Computed values

* AlInSb2 in P-4m2, +3% shear strain between [001] and [110]: PET-MAD-S 1.6 (machine-learned potential) strain energy 2.532 meV atom⁻¹, τ 0.863 GPa
* MgO2Zn in R-3m, -3% uniaxial strain along [0001], other dimensions held: PBEsol+D3(BJ) strain energy 9.128 meV atom⁻¹, σ (uniaxial, tension positive) -10.79 GPa
* cubic Ba2BiTaO6 in Fm-3m, -0.8% biaxial strain in the (001) plane: PBE strain energy 2.091 meV atom⁻¹, average of the two in-plane principal stresses (tension taken as positive) -2.333 GPa
* AlAsInSb in Pmm2, +0.75% biaxial strain in the (100) plane: SevenNet-0+D3(BJ) (machine-learned potential) strain energy 0.837 meV atom⁻¹, average of the two in-plane principal stresses (tension taken as positive) 0.619 GPa